Simulation summary

## AlZnPO (space group P2, monoclinic), treated as non-magnetic
r2SCAN+rVV10 results
cell volume per atom: 15.1 Å³ per atom

## MoSc2O5 (space group C2/m, monoclinic)
DFT (r2SCAN) results
cell volume per atom: 11.3 Å³ per atom

## Pt4Co11Ge (space group I4/mmm, tetragonal)
DFT (r2SCAN) results
cell volume per atom: 12.3 Å³ per atom

## Ga2Ni2O5 (space group P2_1/m, monoclinic)
r2SCAN+U results
cell volume per atom: 9.9 Å³ per atom